Computed values

r²SCAN shifted to the HSE06 gap run on SnZrO4 [I41/a] finished: refractive index extrapolated to infinite wavelength = 2.09, optical dielectric constant = 4.37, real refractive index (589 nm) = 2.13, birefringence in the long-wavelength limit = 0.070, birefringence at 589 nm = 0.075, νd = 36
HSE06 run on Cs3SmP2O8 [P-3m1] (remark: 4f levels left out) finished: calculated bandgap energy = 6.44 eV
r²SCAN run on PuPdTlS3 [Cmcm] finished: electronic density of states at the Fermi level N(EF) = 0.21 per eV per atom
r²SCAN run on PtIrGe2 [Pmn21], 193Ir Mössbauer effect finished: isomer shift at Ir nuclei with respect to a metallic Ir absorber = -0.86 mm/s
HSE06 run on Ca4PI5 [C2/m] finished: calculated bandgap energy = 2.90 eV
r²SCAN run on SnCu2Zr2 [P4/mbm] finished: ΔEf = -0.38 eV atom⁻¹
r²SCAN+U run on MoAlBa2O6 [C2/m] finished: ΔEf = -2.89 eV atom⁻¹
r²SCAN+rVV10 run on SrNiBi2 [C2/m] finished: electronic density of states at the Fermi level N(EF) = 0.59 per eV per atom
r²SCAN run on Ga4PdMg5 [P4/mmm] finished: electron occupation of the 4d subshell per palladium atom = 9.6, DOS-weighted average of E − EF over occupied Pd 4d states = -3.33 eV, electron occupation of the 4s subshell per gallium atom = 1.6, DOS-weighted average of E − EF over occupied Ga 4s states = -6.00 eV, electron occupation of the 4p subshell per gallium atom = 2.8, DOS-weighted average of E − EF over occupied Ga 4p states = -3.05 eV
r²SCAN+rVV10 shifted to the HSE06 gap run on Rb2SeBr6 [Fm-3m] finished: refractive index extrapolated to infinite wavelength = 2.34, optical dielectric constant = 5.45, real refractive index (589 nm) = 2.66, E_onset (direct absorption, α = 1/μm) = 2.68 eV, calculated blueshift of the absorption onset from the bandgap = 0.34 eV, E_onset (direct absorption, α = 10/μm) = 2.72 eV
r²SCAN+rVV10 run on C8H6BrCl3O [P-1] finished: hole effective mass along a direction 5° from [111] = 2.8 m0, effective hole mass along a direction 8° from the a axis = 6.8 m0, hole effective mass at 25° from the b axis = 44 m0
r²SCAN run on Y6Ge2SbS3 [C2/m] finished: average volume per atom = 24.3 A^3/atom